First-principles data

NiTh3N2 [Cmcm] by r2SCAN meta-GGA => ρ_calc 11.72 g/cm^3, energy above the convex hull of competing phases 42 meV/atom, crystal binding energy relative to isolated atoms 6.58 eV per atom, electronic DOS g(EF) 0.67 per eV per atom
InHfSbS5 [C2/m] by r2SCAN+rVV10 => ρ_calc 5.07 g/cm^3, crystal binding energy relative to isolated atoms 4.43 eV per atom
MoP [P-6m2] by r2SCAN meta-GGA => ρ_calc 7.31 g/cm^3, crystal binding energy relative to isolated atoms 5.21 eV per atom, electronic DOS g(EF) 0.37 per eV per atom [experiment: density = 7.34 g/cm³]
Ba2Ti2O5 [P4/mmm] by r2SCAN meta-GGA => ρ_calc 5.78 g/cm^3, energy above the convex hull of competing phases 49 meV/atom, crystal binding energy relative to isolated atoms 6.21 eV per atom, electronic DOS g(EF) 0.19 per eV per atom
LaNdAcMnPO3Te [R-3m] by HSE06 hybrid DFT => ρ_calc 6.69 g/cm^3, energy above the convex hull of competing phases 89 meV/atom
CrRuO5 [Pnma] by r2SCAN+rVV10 => ρ_calc 4.34 g/cm^3, energy above the convex hull of competing phases 29 meV/atom, crystal binding energy relative to isolated atoms 5.00 eV per atom, electronic DOS g(EF) 0.12 per eV per atom
NdHfAl2 [P-3m1] by r2SCAN meta-GGA => ρ_calc 7.17 g/cm^3, energy above the convex hull of competing phases 44 meV/atom, electronic DOS g(EF) 0.59 per eV per atom
Nb4CrC4 [I4/m] by r2SCAN meta-GGA => ρ_calc 7.15 g/cm^3, energy above the convex hull of competing phases 28 meV/atom, crystal binding energy relative to isolated atoms 7.18 eV per atom, electronic DOS g(EF) 0.32 per eV per atom
SrYO2 [C2/m] by r2SCAN meta-GGA => ρ_calc 4.50 g/cm^3, energy above the convex hull of competing phases 78 meV/atom, crystal binding energy relative to isolated atoms 5.99 eV per atom, electronic DOS g(EF) 0.10 per eV per atom
NbSeO4 [P1] by r2SCAN+rVV10 => ρ_calc 4.46 g/cm^3, energy above the convex hull of competing phases 61 meV/atom, crystal binding energy relative to isolated atoms 5.42 eV per atom
Nb3Pd4C3 [I4/mmm] by r2SCAN meta-GGA => ρ_calc 9.45 g/cm^3, energy above the convex hull of competing phases 101 meV/atom, crystal binding energy relative to isolated atoms 6.21 eV per atom, electronic DOS g(EF) 0.62 per eV per atom
Bi2NiSiS6 [P21/c] by r2SCAN+rVV10 => ρ_calc 4.99 g/cm^3, energy above the convex hull of competing phases 81 meV/atom, crystal binding energy relative to isolated atoms 3.81 eV per atom
ε1-Cu3Ge [Pmmn], ISPIN = 1 by r2SCAN meta-GGA => ρ_calc 8.84 g/cm^3, crystal binding energy relative to isolated atoms 3.88 eV per atom, electronic DOS g(EF) 0.262 per eV per atom
Ti2RuO6 [Cmmm] by r2SCAN meta-GGA => ρ_calc 5.15 g/cm^3, energy above the convex hull of competing phases 33 meV/atom, crystal binding energy relative to isolated atoms 6.22 eV per atom, electronic DOS g(EF) 0.22 per eV per atom
CaHfGe2 [P21/m] by r2SCAN meta-GGA => ρ_calc 7.18 g/cm^3, energy above the convex hull of competing phases 45 meV/atom, crystal binding energy relative to isolated atoms 4.74 eV per atom, electronic DOS g(EF) 0.32 per eV per atom
Co3Pd5 [P4/mmm] by r2SCAN meta-GGA => ρ_calc 10.81 g/cm^3, energy above the convex hull of competing phases 23 meV/atom, crystal binding energy relative to isolated atoms 4.34 eV per atom, electronic DOS g(EF) 0.78 per eV per atom